Calculated properties

## CuLiO4Sr2 in #123
DFT (PBEsol) results
formation enthalpy: -2.02 eV per atom

## Al2Cu3Y in #191
PET-OMat-S (machine-learned potential) results
formation enthalpy: -0.36 eV per atom

## LuNi2Si2 in #139
PET-OMat-S (machine-learned potential) results
formation enthalpy: -0.83 eV per atom

## CaIr2Ti2 in #139
SevenNet-l3i5 (machine-learned potential) results
formation enthalpy: -0.66 eV per atom

## delafossite CuO2Sc in #166
r2SCAN meta-GGA results
formation enthalpy: -2.62 eV per atom

## LiMg2AlSe4 in I-4
HSE06 hybrid DFT results
remark: doubtful: it includes the strain energy of another functional's geometry
formation enthalpy: -1.32 eV per atom

## CdHg2In3Sb3Te3 in #8
DFT (PBEsol) results
formation enthalpy: -0.15 eV per atom

## Al3CuZn2 in #164
HSE06 hybrid DFT results
formation enthalpy: 0.11 eV per atom

## BeO3Zn2 in #36
r2SCAN meta-GGA results
formation enthalpy: -2.06 eV per atom

## Ga5P3Sb2 in R3m
DFT (PBEsol) results
formation enthalpy: -0.22 eV per atom

## In3Ga3P4Sb2 in P3m1
DFT-LDA results
remark: doubtful: it includes the strain energy of another functional's geometry
formation enthalpy: -0.15 eV per atom

## CaCu4Tl in F-43m
PBEsol+D3(BJ) results
formation enthalpy: -0.13 eV per atom

## C2N2Nb3Zr in #47
TM results
remark: doubtful: it includes the strain energy of another functional's geometry
formation enthalpy: -1.07 eV per atom

## InGa6As5Sb2 in Imm2
PET-OMat-S (machine-learned potential) results
formation enthalpy: -0.24 eV per atom

## AuF6Rb in #148
r²SCAN+D3(BJ)-ATM results
formation enthalpy: -1.72 eV per atom

## BaN2Nb2O4Pb in #107
DFT (PBEsol) results
formation enthalpy: -1.94 eV per atom

## AlTi4 in #87
HSE06 hybrid DFT results
formation enthalpy: -0.17 eV per atom

## CuO2SSi in #26
rVV10 results
formation enthalpy: -1.43 eV per atom

## HgSnSr in #186
DFT-LDA results
remark: doubtful: it includes the strain energy of another functional's geometry
formation enthalpy: -0.67 eV per atom

## Ir3Na3SSe5 in #8
DFT (PBEsol) results
formation enthalpy: -0.60 eV per atom

## GaLaNY2 in #123
DFT (PBEsol) results
formation enthalpy: -0.97 eV per atom

## Cu3Zn in #225
DFT (PBEsol) results
formation enthalpy: -0.05 eV per atom
observed: Cu3Zn (phase not stated): formation enthalpy -30.1 kJ/mol (298 K)

## As4BaGe4Sr in #10
PET-OMAD-S (machine-learned potential) results
remark: doubtful: it includes the strain energy of another functional's geometry
formation enthalpy: -0.43 eV per atom

## AgSn4 in #68
optB88-vdW results
remark: doubtful: it includes the strain energy of another functional's geometry
formation enthalpy: 0.06 eV per atom

## LiNi7 in #225
HSE06 hybrid DFT results
formation enthalpy: -0.07 eV per atom

## GaNb in #63
HSE06 hybrid DFT results
formation enthalpy: -0.44 eV per atom

## Ir2CuAl6 in P-3m1
PET-OMAD-S (machine-learned potential) results
formation enthalpy: -0.46 eV per atom

## CuMg2Pt in #123
r2SCAN meta-GGA results
formation enthalpy: -0.50 eV per atom

## Ag2CdSe4 in I41/a
DFT (PBEsol) results
formation enthalpy: -0.06 eV per atom

## BaCo2Sb2 in #139
TM results
formation enthalpy: -0.40 eV per atom

## ScInSb2Se2Te4 in Pm
r²SCAN+D3(BJ) results
formation enthalpy: -0.62 eV per atom

## BaCa3Si8 in #155
MACE-MPA-0 (machine-learned potential) results
formation enthalpy: -0.33 eV per atom